Calculated properties

r2SCAN gives Ga2PtSr2 (C2/m, monoclinic) an interband part of Im ε(ω) at a photon energy of 3 eV of 4.7 and an interband part of Im ε(ω) at a photon energy of 5 eV of 4.5.
r2SCAN gives Rb3KMg2H8 (P-3m1) a cell volume per atom of 20 A^3/atom.